First-principles data

Compound & Case & Theory & Remark & Infrared intensity (per cell, field normal to the surface) [km/mol] \\
\hline
α-cristobalite SiO2(101) with 4.9 single silanols per nm² & band of the Hf-Cl stretch of Cl bonded to Hf (mixed with the bend of OH bonded to C and Hf; one mode per cell) at the reacting site after the step O-HfCl3* + glycol → O-HfCl2(OCH2CH2OH)* + HCl (earlier: HfCl4 binds at O-H and loses Cl as HCl), 1.6 nm² cell & r²SCAN+rVV10 & not checked against measurements; the product may have lower forms; less sure, as it couples to atoms that were held & 14 \\